Calculated properties

Compound & Symmetry & System & Method & Remark & Result \\
\hline
ordered Sn$_{0.25}$Si$_{0.75}$ & P$\bar{4}$m2, #115 & neutral point defect Sn$_{\mathrm{i}}$, 32-atom supercell, Si-rich conditions & r2SCAN meta-GGA & - & defect formation energy 3.56 eV \\
Y3CuO6 & P-1 & - & HSE06 hybrid DFT & - & theoretical widest gap near the Fermi level 2.898 eV; theoretical gap between filled and empty levels 2.336 eV \\
TiIr$_2$Al$_8$ & Immm, #71 & point defect Ru$_{\mathrm{Ir}}$, 1/6 substitution & r2SCAN meta-GGA & - & density of states within about 0.4 eV of the Fermi level 0.345 states/eV per atom \\
CsCaHF$_2$ & P4/mmm, #123 & point defect Sr$_{\mathrm{Cs}}$, 1/8 substitution & r2SCAN meta-GGA & doubtful: the moment doesn't fit the electron count, so bands are partly filled on this k-mesh & theoretical widest gap near the Fermi level 4.304 eV; theoretical gap between filled and empty levels 0.000 eV \\
HfFePdAl & I$\bar{4}$m2, #119 & neutral point defect Pd$_{\mathrm{Hf}}$, 32-site supercell, all Δμ = 0 relative to the elemental phases & DFT (PBEsol) & - & defect formation energy 1.02 eV \\
UWB$_4$ & Cmmm, #65 & - & HSE03 & doubtful & largest spin moment on one atom 1.544 μB \\
Hf$_3$ZrS$_4$Se$_4$ & P2/m, #10 & point defect Bi$_{\mathrm{Se}}$ (next to 3 Hf), 1/8 substitution & r²SCAN+D3(BJ) & - & lattice constant a 6.427 Å; lattice constant b 3.667 Å; lattice constant c 12.49 Å; mean distance from the doped site to its 3 nearest neighbours 3.012 Å; change in volume per atom 1.908 % \\
HfZr$_2$S$_3$Te$_3$ & P1, #1 & two-dimensional (2D) nanosheet, 2 ML & HSE06+D3(BJ) & doubtful & theoretical band gap 0.28 eV \\
Hf2NbS3Te3 & P3m1 & - & OFR2 & - & density of states within about 0.4 eV of the Fermi level 0.420 states/eV per atom \\
Cu$_2$Al & - & (001)-cut slab, thickness of about 11 Å, with substitution of the outermost Al by Sn & HISS & - & theoretical band gap 0.00 eV \\
Be2Zn3SSe4 & I-4m2 & (100) surface, 7.6 Å film & HSE06 hybrid DFT & - & theoretical band gap 3.18 eV \\
CuAuSn & F$\bar{4}$3m, #216 & (110) slab, t$_{film}$ = 8.6 Å & HSEsol & doubtful: it includes the strain energy of another functional's geometry & surface energy 0.90 J/m² \\
Mn$_2$FeNi & I$\bar{4}$m2, #119 & - & SevenNet-l3i5 (machine-learned potential) & doubtful: it relaxed to a cell whose proportions differ from the given one's by over 8% & lowest optical phonon at the zone centre (negative if imaginary) 143.9 cm⁻¹ \\
La$_2$Pd$_3$RuGe$_4$ & P$\bar{4}$m2, #115 & neutral point defect Ru$_{\mathrm{Pd}}$ (5-fold site), 30-site supercell, all Δμ = 0 relative to the elemental phases & SOGGA11 & doubtful: it includes the strain energy of another functional's geometry & defect formation energy 0.82 eV \\
LaPdAgSn2 & P4/nmm & (100) surface, 4.6 Å film & HSE06 hybrid DFT & - & work function 4.20 eV \\
MgLaPd$_2$Ge$_2$ & - & (10$\bar{1}$0)-cut slab, slab thickness of about 8 Å, indexed in the ordered cell, Pd atoms nearest the surface replaced with Pt & DFT-LDA & - & theoretical band gap 0.00 eV \\
chalcopyrite CuAlSe$_2$ & - & point defect Te$_{\mathrm{Cu}}$, 1/8 substitution & vdW-DF-cx & doubtful & net spin moment of the cell 0.326 μB; largest spin moment on one atom 0.120 μB \\
Mn4AgAu3Cu4Al4 & P-43m & - & DFT (PBEsol) & - & energy of formation -0.12 eV per atom \\
Mg$_2$Pd$_4$AuBi & R$\bar{3}$m, #166 & (11$\bar{2}$0) slab, t$_{film}$ = 11.3 Å & AM05 & doubtful: it includes the strain energy of another functional's geometry & surface energy 1.08 J/m² \\
Ag$_4$Cu & Pmmm, #47 & (110) slab, t$_{film}$ = 9.1 Å & vdW-DF3-opt1 & doubtful: it includes the strain energy of another functional's geometry & surface energy 1.15 J/m² \\
La$_6$As$_2$SeS$_3$ & C2/m, #12 & - & r2SCAN meta-GGA & - & lattice constant a 18.56 Å; lattice constant b 4.268 Å; lattice constant c 8.525 Å \\
ordered In$_{0.5}$Al$_{0.5}$S & C2/m, #12 & point defect Cl$_{\mathrm{S}}$ (2-fold site), 1/16 substitution & DFT (PBEsol) & - & density of states within about 0.4 eV of the Fermi level 0.055 states/eV per atom \\
Sn$_3$BiTe$_4$ & R$\bar{3}$m, #166 & - & DFT (PBEsol) & - & volume 31.3 Å³ per atom \\
HfTeSe$_4$ & - & two-dimensional (2D) nanosheet & r²SCAN+D3(BJ) & - & electron affinity 4.55 eV \\